Calculated properties

* glassy HfO2, Al(i), mean over sites: DFT-r2SCAN (remark: the same calculation in HSE06 failed its lab check; a learned potential made the glass) ε(+3/+2) − Ev 3.66 eV, ε(+2/+1) − Ev 3.38 eV, ε(+3/+1) − Ev 3.52 eV